Simulation summary

Formula	Symmetry	Case	Theory	Remark	Calculated energy band gap [eV]
AgMgRbTe2	I-4m2, tetragonal	(1 0 0) surface plane, 13.4 Å film	HISS+SOC	doubtful: the cells may differ in a second way, such as a distortion that only some of them made, so their differences needn't come from the stated change	2.44
Fr4Na3AgS4	C2/m	-	r2SCAN	-	1.79
Ag3Pt2	I4/mmm, tetragonal	-	r2SCAN+SOC	-	0.00
Zn3Ni2Pd2	R-3m, rhombohedral	(10-11) surface plane, 7.0 Å film	HSEsol	-	0.00
Sn2La4O	I4/mmm, tetragonal	(1 0 0) surface plane, 4.8 Å film	HSE12s	-	0.00
LiAuBr2	R-3m	-	vdW-DF2	-	2.43
TaNbO5	Cm	-	HSE06	-	4.39
HgAgNb3	Fmm2, orthorhombic	-	HISS	-	0.00